formula & space group & case & theory & result \\
\hline
B₃AlN₂P₂ & P3m1 & - & PBEsol & mass density 3.120 g/cc; average nearest-neighbor distance 1.791 angstrom; a 3.030 angstrom; length of lattice vector c 9.997 angstrom; mean first-shell distance ⟨R⟩ for the B site 1.828 angstrom \\
ordered Si₀.₅Ge₀.₅ & R3m & +1% biaxial strain in the (0001) plane & PBEsol & lowest zone-center optical phonon frequency (negative if imaginary) 84.77 1/cm \\
SrCa3Si8 & C222 & -3.6% uniaxial strain along [010] & PET-OMat-S (machine-learned potential) & cell volume per atom 21 Å3/atom \\
strontium calcium niobium oxide SrCaNb₂O₆ & Fm3̄m & - & MACE-MPA-0 (machine-learned potential) & Hill-averaged shear modulus GH 71.30 GPa; polycrystalline Young's modulus (Hill) 189.2 GPa; C11 356.4 GPa; C12 94.08 GPa; C44 46.24 GPa; Poisson's ratio (Voigt–Reuss–Hill average) 0.326 \\